Calculated properties

compound & system & theory & remark & net Co loading per cycle at T = 200 °C [atoms/nm²] & net Si loading per cycle at T = 200 °C [atoms/nm²] \\
\hline
thermal ALD of CoSi₂ on Co/Si-terminated CoSi₂(110) using Co₂(CO)₈ and then SiH₃N(CH₃)₂ & doses: 10 Pa for 2 s then 100 Pa for 10 s, with 5 s purges & a mean-field microkinetic model on RPBE//rev-vdW-DF2 (worse than guessing on published processes) & this model missed its lab check; growth from the precursor alone may be false; the model has no sink for the precursor's carbon, so any that stays limits growth; saturation is unsure, as dense layers rebuild the surface; no growth of CoSi2, with solid C favoured; that may be false, as this functional puts deposition too far uphill & 0.025 & 0.018 \\